## SnP (space group Cmcm, orthorhombic)
DFT (r2SCAN) results
spin polarization of the current (negative for minority spin): 0.00 %
lowest intraband plasma frequency over all polarization directions: 1.67 eV
maximum plasma frequency over all directions: 8.67 eV
ρλ figure of merit: 12.3 10⁻¹⁶ Ω m²
minimum ρλ over the transport axes: 8.5 10⁻¹⁶ Ω m²
resistivity–mean free path product along the least favorable axis: 99.6 10⁻¹⁶ Ω m²

## Ga₄Si₂As₂TeSe₃ (space group P3m1, trigonal)
vdW-DF3-opt2 results
magnetic moment per atom: 0.0 μB per atom